Computed values

With r²SCAN+rVV10, we obtain for the band of the Si-O stretch of OH bonded to Si (mixed with the bend of OH bonded to Si; motion of the slab's own bonds; the highest in wavenumber of 3 such; one mode per cell) at the reacting site after the step O-H* + SiMe3Cl → O-SiMe3* + HCl on amorphous SiO2 with a surface OH density of 4.1 nm⁻² (simulation cell of 1.5 nm²) (remark: such values missed their lab check in r2SCAN+rVV10; one small patch, and a learned potential made the glass; the product may have lower forms) an ω_harm of 1062 1/cm. With r²SCAN+rVV10, we obtain for the band of the O-H stretch of OH bonded to two Hf (one mode per cell) at the reacting site before the step O-MoF5* + H2O → O-MoF4(OH)* + HF (earlier: MoF6 binds at O-H and loses F as HF) on hydroxylated (-111) surface of monoclinic HfO2 with 2.3 terminal OH/nm² and 2.3 bridging OH/nm² (simulation cell of 1.3 nm²) (remark: such values missed their lab check in r2SCAN+rVV10; other bonds also changed, which the equation doesn't show) an ω_harm of 3830 1/cm, an anharmonicity-corrected wavenumber (Morse model) of 3644 1/cm and a harmonic frequency with H replaced by D of 2789 1/cm. With r²SCAN+rVV10, we obtain for the band of the O-H stretch of weakly hydrogen-bonded OH bonded to two Zn (one mode per cell) at the reacting site after the step O-AlCl2* + H2O → O-AlCl(OH)* + HCl (earlier: AlCl3 monomer binds at O-H and loses Cl as HCl) on amorphous InGaZnO4 with a surface OH density of 6.9 nm⁻² (simulation cell of 1.2 nm²) (remark: such values missed their lab check in r2SCAN+rVV10; one small patch, and a learned potential made the glass; noisy force constants; the product may have lower forms) an ω_harm of 3733 1/cm and a harmonic frequency with H replaced by D of 2718 1/cm. With DFT-PBEsol, we obtain for the band of the bend of SiH bonded to Ge and two Si (2 modes per cell) beside the reacting site before the step AsH3(g) → AsH2* + H* (at two bonded surface atoms (bare Ge and bare Ge)) on otherwise H-passivated (110) surface of Si (simulation cell of 1.3 nm²) a harmonic band position averaged over modes with intensities as weights of 578 1/cm.